DFT results

Hf2Zr2Nb2C3N3 (Pm) was studied in r2SCAN+rVV10 (remark: doubtful: it includes the strain energy of another functional's geometry), where its energy of mixing ΔE_mix (reference states: Hf4Nb2C3N3 and Zr4Nb2C3N3, both in space group Pm) equals 3.336 meV atom⁻¹.